Calculated properties

monoclinic HfO2(010) between TiN(001) electrodes with 3.7 more O per nm², Hf atom (bonded to 6 O at 2.06 to 2.19 Å; 2.6 Å from the defect's centre; 2.9 Å into the monoclinic HfO2(010) from the electrode's outer plane) at interstitial H (2.2 Å into the monoclinic HfO2(010) from the electrode's outer plane) in a stack
functional: r2SCAN ΔSCF
remark: atoms' shifts narrowly missed their lab check; one small model of the interface; the frozen core made Hf's shifts 21% too large in test molecules
Hf 4f binding energy shift with respect to the same atom without the defect: 0.35 eV

gaseous Zr(OH)2, name: dihydroxozirconium
functional: ωB97M-V//ωB97X-D3(BJ)
remark: a ground state's spin is unsure; not a one-electron transition, so may not be a spectrum's first strong band
Zr 4d character of the orbital vacated on vertical ionization: 90 %
contribution from outside the free atoms' occupied shells to the orbital emptied by vertical ionisation: 7 %
root-mean-square radius of the orbital emptied on vertical ionisation: 1.4 Å

the reaction BBB* → B2* + B* on Ni/Si-terminated NiSi(111)
functional: optB88-vdW//rev-vdW-DF2
remark: the same calculation in rev-vdW-DF2 missed its lab check; the surface itself rearranges; the saddle has no imaginary mode on a rigid slab; the barrier may be too low, as DFT didn't follow the whole path
activation barrier relative to the adsorbed reactant: 0.82 eV

a-InGaZnO (In:Ga:Zn = 3:1:2), O atom (bonded to 4 Zn; 3.00 Å from the defect) at interstitial H (charge -1; as a hydroxyl; nearest metals Zn at 2.4 Å, Zn at 2.4 Å, Zn at 2.5 Å, In at 2.8 Å and In at 2.9 Å)
functional: r²SCAN
remark: such values missed their lab check; a learned potential made the glass; metals trap two of the electrons, and in HSE06 such forms are almost never as stable as charge +1
C_Q(¹⁷O): -1.37 MHz
EFG asymmetry parameter η: 0.58

ScAl [Pm-3m, cubic], randomly distributed substitutional Sc on Al sites, 6.1 per 100 lattice sites, or 12% of the Al sites
functional: PBEsol
shortest Al–Al distance: 3.06 Å
d_min(Al–Sc): 2.79 Å
shortest Sc–Sc distance: 2.88 Å

Si(111) covered with hydrogen except at the reacting site, band of the bend of SiH bonded to three Si (2 modes per cell) at the reacting site after the step PH3(g) → PH2* + H* (at two neighbouring top atoms (bare Si and bare Si)), 1.2 nm² cell
functional: PBEsol
remark: not checked against measurements; the product may have lower forms; rough, from few k-points
in-plane infrared intensity I_x + I_y per cell: 650 km/mol

CH3C(CH3)O adsorbate on Al-terminated γ-TiAl (110)
functional: r2SCAN+rVV10//rev-vdW-DF2
remark: the same calculation in rev-vdW-DF2 missed its lab check on binding energies; the slab's lower magnetic state isn't used
ΔG_ads (harmonic approximation, 200 °C, 10 Pa): -0.18 eV
ΔG_ads (harmonic approximation, 300 °C, 10 Pa): 0.11 eV
ΔG_ads (harmonic approximation, 400 °C, 10 Pa): 0.40 eV

aqueous Ga(OH)F(H2O)-OGa(OH)2(H2O) + HF2⁻ reaction (Ga–O cleavage, Ga2O3 cluster model), 3 further explicit waters, etchant at 1 mol/L, a path on which the metal first binds the new group
functional: ωB97M-V/SMD//B3LYP-D4
remark: this method missed its lab check; the metal has fewer neighbors than in many solids, so may react far more easily than its film; the metal may hold too few waters; ωB97M-V's barriers on metals are below measured ones; forms with a further bridge, which can be much lower, were left out
Δ‡G at 25 °C (greatest increase from the reactants or any preceding local minimum): 37.8 kJ mol⁻¹
log10(k_Eyring/s⁻¹) per bond at 25 °C with 1 mol/L etchant: 6.2